DFT results

formula	system	method	remark	enthalpy change from the free reactants at 298 K [kJ/mol]
product complex of the gas-phase protolysis Rh(CH2CHCHCH2)Cp + CH3OH → Rh(CH2CHCHCH2)(CH3O) + CpH	singlet spin state	ωB97M-V//ωB97X-D3(BJ)	not checked against measurements	96.0
reactant complex of the gas-phase reaction MoH2Cp2 + Si(OOH)(OSiH3)3 → MoH(OOSi(OSiH3)3)Cp2 + H2	singlet; second reactant: a molecular model of a hydroperoxide; surface modeled: silica	PBE0-D3(BJ)//ωB97X-D3(BJ)	not checked against measurements	-56.6